Computed values

r²SCAN+U predicts that RuPdMnO6 (space group #15) has a C11 of 290 GPa, a C12 of 124 GPa, a C13 of 126 GPa, a C22 of 348 GPa, a C23 of 121 GPa and a C33 of 206 GPa. r2SCAN gives La3Cu2Sn2 (space group Immm) a C11 of 82.5 GPa, a C12 of 33.0 GPa, a C13 of 51.2 GPa, a C22 of 110 GPa, a C23 of 46.9 GPa and a C33 of 98.0 GPa. r2SCAN gives Rh2MgCa8 (space group #12) (remark: elastically unstable) a C11 of 51.9 GPa, a C12 of 14.4 GPa, a C13 of 21.5 GPa, a C22 of 55.3 GPa, a C23 of 16.6 GPa and a C33 of 44.8 GPa. r2SCAN predicts that ordered FeGa0.5Al0.5 (space group #123) has a C11 of 214 GPa, a C12 of 148 GPa, a C13 of 79.6 GPa, a C33 of 236 GPa, a C44 of 85.8 GPa and a C66 of 165 GPa. r2SCAN gives Cu8O7 (space group Cm) a C46 of -1.7 GPa. r2SCAN predicts that RhGeO4 (space group #109) has a C11 of 516 GPa, a C12 of 47.0 GPa, a C13 of 167 GPa, a C33 of 559 GPa, a C44 of 136 GPa and a C66 of 42.8 GPa. r2SCAN gives alpha-sodium molybdate a C11 of 113 GPa, a C12 of 33.5 GPa and a C44 of 29.9 GPa. r2SCAN predicts that Mn4FeZnN2 (space group P-6m2) has a C11 of 219 GPa, a C12 of 45.8 GPa, a C13 of 48.4 GPa, a C33 of 239 GPa and a C44 of 85.0 GPa.